Computed values

gas-phase reaction BiH2(NEt2) → BiH2(NHEt) + C2H4 / CCSD(T)//PBE0-D3(BJ) (remark: not checked against measurements) / ΔH(298 K) of reaction: 70.5 kJ mol⁻¹
amorphous SiBCN containing 8 atomic percent hydrogen (modeled as Si28B24N54C8H10), reaction B-C + H2O → B-OH + H-C of one molecule with one B-C bond, B–C 1.6 Å, one bond taken as typical, target B linked to 2 N and 1 C, outgoing C linked to 4 B at 108°/118°/119° to the bond / PBE0-D3(BJ) on r2SCAN+rVV10 geometries (remark: the same calculation in r2SCAN+rVV10 missed its lab check on reaction energies; the glass is a bond-switching model; this glass's gap and easiest reactions may be those of defects) / overall reaction energy from the free gas molecule and guest-free glass to the product (negative if downhill): 0.30 eV
Mg and Si co-doped wurtzite AlN (16.7% and 16.7% of cation sites, respectively), (0001)-oriented film at +3% biaxial strain, single Al32Mg8Si8N48 special quasirandom structure, monodomain / r2SCAN+rVV10 (remark: not checked against measurements) / elastic constant C11: 320 GPa / elastic constant C12: 92 GPa / elastic constant C13: 103 GPa / elastic constant C33: 264 GPa / elastic constant C44: 123 GPa
the gas-phase protolysis AlH(CH3)2 + N2H4 → Al(NH2NH)(CH3)2 + H2 / transition-state theory with Eckart tunneling on r2SCAN-D4//ωB97X-D3(BJ) (remark: the same calculation in ωB97M-V missed its lab check on rates) / log10 of the high-pressure-limit rate constant (cm³ molecule⁻¹ s⁻¹) at 100 °C: -11.7 / log10 of the high-pressure-limit rate constant (cm³ molecule⁻¹ s⁻¹) at 200 °C: -12.2 / log10 of the high-pressure-limit rate constant (cm³ molecule⁻¹ s⁻¹) at 300 °C: -12.4 / log10 of the high-pressure-limit rate constant (cm³ molecule⁻¹ s⁻¹) at 400 °C: -12.6
am-Ga2O3, O atom (neighbours Ga at 1.83 Å (which has 4 O), Ga at 1.93 Å (4 O), Ga at 2.02 Å (5 O); 2.38 Å from the defect) at an O vacancy (charge 0; the missing O was bonded to 4 Ga; nearest metals Ga at 1.4 Å, Ga at 2.0 Å, Ga at 2.1 Å, Ga at 2.2 Å and Ga at 3.4 Å) / LAK ΔSCF on r2SCAN geometries (remark: not checked against measurements; a learned potential made the glass) / ΔBE(O 1s) relative to the O mean in the defect-free film: 0.09 eV
WSi2 (I4/mmm, tetragonal), C11b-type, sheared along [100] on the (011) plane, remaining stresses relaxed to zero / RPBE (remark: the same calculation in r2SCAN missed its lab check; in r2SCAN an instability sets in before the peak) / ideal shear strength τ_max (first peak of true stress vs. strain): 24.9 GPa
CH3CH* ⟶ CH3C* + H* at the Ni-terminated (100) facet of δ-phase Ni2Si (lattice constants b < a < c) / r2SCAN+rVV10//rev-vdW-DF2 (remark: the same calculation in rev-vdW-DF2 missed its lab check) / activation energy from the adsorbed reactant: 0.73 eV
Al (Fm-3m, cubic), (111) cleavage with V replacing Al atoms at the fracture plane, V areal density 3.63 nm⁻², i.e. 1 per 4 in-plane primitive cells, uncharged cell, interlayer spacing 2.30 Å at the cut / PBEsol on rescaled r2SCAN geometries (remark: not checked against measurements; may be of another magnetic state) / relaxed W_sep (total for the two surfaces): 2.25 J m-2
a-Si3N4 with 4.3 NH2/nm² and 4.3 NH/nm², etch step (*N)2(*NH)SiF + HF(g) + H2O(g) → (*N)(*NH)SiF2 + *NH + H2O(g) (HF breaking the Si-N back bond (to *N), with H2O as the proton's relay), site: Si, initial bonds: F 1.61 Å, N 1.70 Å, N 1.78 Å, N 1.82 Å, bond broken: 1.78 Å, cell area: 1.16 nm² / r2SCAN+rVV10 (remark: its edge-sharing tetrahedra may be unusually reactive; one patch of a glass that a learned potential made; one site of one small amorphous model; the surface is metastable, as it has a lower form) / slab HOMO energy vs. vacuum after reaction, with any gas-phase product removed: -4.74 eV / E_LUMO of the reacted slab (E_vac = 0, any gas product removed): -0.79 eV / outward surface dipole change per cell from before to after the step, with any gas-phase product removed: 0.03 e Å
amorphous In-Zn-O with In:Zn = 2:1, O atom (neighbours Zn at 2.09 Å (which has 5 O), Zn at 2.14 Å (5 O), In at 2.22 Å (6 O), In at 2.25 Å (5 O); 2.76 Å from the defect) at an O vacancy holding one H (charge 0; as H on metal; the missing O was bonded to 3 In; nearest metals In at 2.0 Å, In at 2.0 Å, In at 2.7 Å, In at 3.4 Å and In at 3.5 Å) / LAK on r2SCAN geometries (remark: not checked against measurements; a learned potential made the glass; it may ionize in a larger cell; this form is never the stable one in HSE06) / ¹⁷O isotropic hfcc: -41.5 MHz / smallest-magnitude principal component of the oxygen-17 hyperfine interaction: -31.9 MHz / ¹⁷O HFC tensor principal value of intermediate magnitude: -32.2 MHz / ¹⁷O HFC tensor principal value of greatest magnitude: -60.4 MHz
alpha-quartz SiO2, vacancy–Zr complex (v_{O}–Zr_{Si}), charge state -1, total spin 1/2, approximate point group C1 / PBEsol on HSE06 geometries / N↑ − N↓ summed over all O atoms: 0.26 electrons / N↑ − N↓ summed over all Si atoms: 0.15 electrons / N↑ − N↓ summed over all Zr atoms: 0.58 electrons
gaseous GaMe, name: methylgallium / B2GP-PLYP-D3(BJ)//ωB97X-D3(BJ) / vertical ionization potential: 7.88 eV
vacancy-compensated Sr-doped Pca2₁ HfO2, Sr on 3.12% of cation sites and vacancies on 1.56% of O sites, (001) layer, +1% biaxial strain, one quasi-random Hf31SrO63 structure, lowest polarization-inversion path found with no constraint on the path, 32 formula units / r²SCAN (remark: not checked against measurements) / energy barrier to polarisation reversal, ΔEb: 20.8 meV per formula unit
Sc(acac)3(s), molecular crystal, space group Pbca, 8 formula units per primitive cell, hypothetical packing copied from the V analogue / r2SCAN+rVV10//rev-vdW-DF2 (remark: the same calculation in rev-vdW-DF2 missed its lab check on differences between like compounds; melting and decomposition are ignored; a very soft mode may overstate the entropy and pressure) / log10 of the vapor pressure in Pa at 25 °C: -5.0 / log10 of the vapor pressure in Pa at 75 °C: -1.4 / log10 of the vapor pressure in Pa at 125 °C: 1.3 / log10 of the vapor pressure in Pa at 175 °C: 3.4 / temperature for a sublimation pressure of 1 Torr: 417 K
Ge, H–Si complex (H_{i}–Si_{Ge}), at the measured lattice, charge +1, C3v symmetry, local vibrational mode: the 2nd highest of 4, 2-fold degenerate / r²SCAN / harmonic vibrational frequency: 404 cm^-1 / harmonic frequency calculated in the 64-atom host supercell with one k-point: 411 cm^-1 / harmonic wavenumber with deuterium substituted for the hydrogen atom of the defect: 402 cm^-1 / harmonic vibrational frequency with silicon-30 substituted for the defect's silicon-28 atom: 394 cm^-1
reaction CCHC* → CHC* + C* on Ru(0001) precovered with 3.9 CO per nm², slab cell with a surface area of 1.02 nm² / harmonic transition-state theory on RPBE//rev-vdW-DF2 / log10(k1/s⁻¹), forward step, T = 200 °C: 4.1 / log10(k1/s⁻¹), forward step, T = 300 °C: 5.7 / log10(k1/s⁻¹), forward step, T = 400 °C: 6.9 / lg(k_rev/s⁻¹) at 300 °C, site-normalised, unit coverages: 4.2
P substituting for one Al atom in the top layer of Al/Ru-terminated RuAl(110) / rev-vdW-DF2 / perpendicular height of phosphorus measured from the outermost atoms of the clean surface: -0.19 Å / off-site displacement of P: 0.19 Å / P–Ru nearest-neighbour distance: 2.41 Å / P–Al nearest-neighbour distance: 2.93 Å / Bader effective charge of P: -0.24 e / greatest distance moved by a host atom: 0.14 Å
native-oxide model for ruthenium consisting of a disordered RuO2 layer on Ru(0001) with 3.8 OH per square nanometre, tricarbonyl(trimethylenemethane)ruthenium adsorbed on a full inhibitor layer of (dimethylamino)trimethylsilane (bound by SiMe3(NMe2) + H* → SiC3H9* + C2H7N; 2.5 per nm²), less one molecule per cell,, in-plane cell area 1.57 nm² / transition-state theory on r2SCAN+rVV10 (remark: not checked against measurements; one patch of a glass that a learned potential made; with estimated vibrations) / Arrhenius E_des for intact molecular desorption at 250 °C: 0.70 eV / log10 of the frequency factor for molecular desorption in s⁻¹ at 250 °C: 18.2 / log10[k_des,mol (s⁻¹)] at 150 °C: 9.9 / log10[k_des,mol (s⁻¹)] at 250 °C: 11.5 / log10[k_des,mol (s⁻¹)] at 350 °C: 12.6
bare Cu(111) slab, methoxytrimethylsilane adsorbed, in-plane cell area 0.88 nm² / transition-state theory on r2SCAN+rVV10 / Arrhenius E_des for intact molecular desorption at 250 °C: 0.61 eV / log10 of the frequency factor for molecular desorption in s⁻¹ at 250 °C: 17.2 / log10[k_des,mol (s⁻¹)] at 150 °C: 9.9 / log10[k_des,mol (s⁻¹)] at 250 °C: 11.3 / log10[k_des,mol (s⁻¹)] at 350 °C: 12.2 / log10[k_des,mol (s⁻¹)] at 450 °C: 12.9
ML ZrSe2/ML In2S3 vdW heterostructure (In2S3 in the polar α-In2Se3 phase), 1×1 on 1×1 supercell, polar layer strained to match, polarization pointing away from ZrSe2, which sits on the sixfold-coordinated side / HSE06 on r2SCAN+rVV10 geometries (remark: not checked against measurements) / calculated Eg: 0.77 eV
CH3Cl adsorbed on N-terminated ε-TaN(10-11) / r2SCAN+rVV10//rev-vdW-DF2 (remark: the same calculation in rev-vdW-DF2 missed its lab check) / adsorption energy (negative values indicate binding): -1.26 eV / formation energy w.r.t. CH4(g) + HCl(g) + H2(g): -0.32 eV
4H-SiC(0001), with one H on each top Si atom, etch step (*C)2SiH2 + H(g) → (*C)SiH3 + *C• (H• breaking the Si-C back bond, from the Si side; once the site has reacted with 1 H2), 0.98 nm² cell / r2SCAN+rVV10 (remark: not checked against measurements; on the hexagonally stacked one of this polytype's two terraces; other bonds change too) / E(product) − E(separated reactants): -0.35 eV
a-InGaZnO4 with OH coverage of 6.9 nm⁻², C atom (in a molecule with no bond to the surface; bonded to 3 H and N; one of 2 alike) of intact adsorbed SiMe3(NMe2), adsorbate coverage of 0.86 per nm² / r2SCAN+rVV10 (remark: one small patch, and a learned potential made the glass; the surface is metastable, as it has a lower form) / shortest C–H bond: 1.09 Å / longest C-H bond distance: 1.10 Å / bonded C–N distance: 1.47 Å / perpendicular height above the outermost heavy atom of the adsorbate-free substrate: 1.3 Å
amorphous Ga-Zn-O with Ga:Zn = 1:2, Ga atom (with a share of the trapped electrons; neighbours O at 1.88, 1.90 and 1.97 Å; nearest metal Zn at 2.39 Å; 3.44 Å from the defect) at an O vacancy holding one H (charge -1; as H on metal; the missing O was bonded to 2 Ga and 2 Zn; nearest metals Ga at 1.8 Å, Zn at 2.6 Å, Zn at 2.8 Å, Zn at 3.3 Å and Zn at 3.4 Å) / r²SCAN (remark: not checked against measurements; a learned potential made the glass; metals trap two of the electrons, and in HSE06 such forms are almost never as stable as charge +1; includes a lasting rearrangement of the glass; without the cell's charged background, about 0.2 eV higher per unit of positive charge; with the core hole its sign may differ) / initial-state gallium 1s core-electron binding energy minus its mean value in the film without defects: -0.32 eV / Ga 1s binding energy shift in the initial-state approximation, relative to the same atom without the defect: -0.42 eV